crystal, symmetry, case, theory, remark, result
LaMn2Ge2(001) surface, I4/mmm, slab: large, RPBE, -, RPBE ΔE_ads(*Cl) -2.48 eV
YCu2Al5(001) surface, Immm, slab: large, RPBE, -, RPBE ΔE_ads(*Cl) -1.91 eV
Heusler Ru2TiGa, Fm-3m, "(110) surface, slab: large", RPBE, -, RPBE ΔE_ads(*Cl) -1.56 eV; energy of adsorption of OH (GGA-RPBE) -0.65 eV; DFT-RPBE adsorption energy of atomic chlorine minus that of OH -0.906 eV
Cu3AsS4(100) surface, P-43m, slab: large, RPBE, -, RPBE ΔE_ads(*Cl) 0.29 eV
La3Co4Si4(103) surface, Immm, slab: large, RPBE, -, RPBE ΔE_ads(*Cl) -2.238 eV
C15b Laves phase MgCu4Sn(110) surface, -, -, RPBE, -, RPBE ΔE_ads(*Cl) -1.27 eV; energy of adsorption of OH (GGA-RPBE) -0.53 eV; DFT-RPBE adsorption energy of atomic chlorine minus that of OH -0.74 eV
BaAu4Zn6, P-6m2, -, RPBE, −2.33 eV on another face, RPBE ΔE_ads(*Cl) -1.49 eV
BaMg4Ge3, P4/mmm, (102) surface, RPBE, -, RPBE ΔE_ads(*Cl) -1.844 eV
TbCuSb2, P4/nmm, -, RPBE, -, RPBE ΔE_ads(*Cl) -1.77 eV
Gd2Zn(103) surface, I4/mmm, slab: large, RPBE, -, RPBE ΔE_ads(*Cl) -2.70 eV; energy of adsorption of OH (GGA-RPBE) -2.21 eV; DFT-RPBE adsorption energy of atomic chlorine minus that of OH -0.487 eV
Tl2Ir2O7 pyrochlore(211) surface, -, -, RPBE, -, RPBE ΔE_ads(*Cl) -0.20 eV
ZrCu4Ag, F-43m, "(110) surface, slab: large", RPBE, -, RPBE ΔE_ads(*Cl) -1.87 eV; energy of adsorption of OH (GGA-RPBE) -1.28 eV; DFT-RPBE adsorption energy of atomic chlorine minus that of OH -0.592 eV
CaMg4Ga2(211) surface, P42/mnm, -, RPBE, -, RPBE ΔE_ads(*Cl) -2.148 eV
LaZn5, P6/mmm, -, RPBE, −1.68 eV and −1.90 eV on other faces, RPBE ΔE_ads(*Cl) -2.51 eV
SrIrO4(111) surface, C2/c, -, RPBE, -, RPBE ΔE_ads(*Cl) 0.26 eV
SrAl3Si(001) surface, I4mm, slab: large, RPBE, -, RPBE ΔE_ads(*Cl) -2.238 eV